DFT results

MgO (magnesium monoxide) (space group Fm-3m), struck Mg lattice atom, single 67.5 eV recoil event, 6 O nearest neighbours, 184-atom supercell at 0 K, initial velocity ~3° from [111] and 52° from the vector to one of those neighbours, aimed to miss the O atom 3.6 Å ahead by 0.2 Å by RPBE on r2SCAN geometries (remark: not checked against measurements) → stored energy E_stored of the displacement damage after structural relaxation 9.80 eV
AlN (aluminium nitride) (space group P63mc), struck N lattice atom, wurtzite, PKA bonded to 4 Al, 192-atom supercell at 0 K, recoil direction [0.45 -1 0.55 0.56], 32° from the direction to a bonded neighbor, impact parameter 1.0 Å with the Al atom 1.6 Å ahead, single trajectory at a PKA energy of 22.6 eV by DFT-r2SCAN (remark: not checked against measurements) → stored energy E_stored of the displacement damage after structural relaxation 9.50 eV